{"compound": "SbO(PO4)", "space_group": "C2/c", "method": "diffusion Monte Carlo on cohesion (with LDA's fixed nodes)", "cohesive energy by diffusion Monte Carlo [eV per atom]": 4.82}
{"compound": "FeNi2Pt2", "space_group": "Cmmm", "system": "(511) facet", "method": "DFT-r2SCAN", "work function [eV]": 4.99}
{"compound": "aluminum fluoride", "space_group": "I4132", "method": "DFT-r2SCAN", "shear modulus [GPa]": 13, "Young's modulus [GPa]": 36}
{"compound": "NiPdCu2", "space_group": "P4/mmm", "method": "DFT-r2SCAN", "density [g/cm³]": 9.95, "energy above competing phases [meV/atom]": 88, "cohesive energy [eV/atom]": 4.13, "states at Fermi level [per eV per atom]": 0.63}